Simulation summary

CCSD(T)//ωB97X-D3(BJ) gives the gas-phase ion-pair formation e⁻ + Ir(CO)2 → Ir(CO)⁻ + CO⁺ + e⁻ (remark: not checked against measurements; includes a large, rough spin-orbit shift) a thermochemical threshold energy at 0 K of 14.48 eV.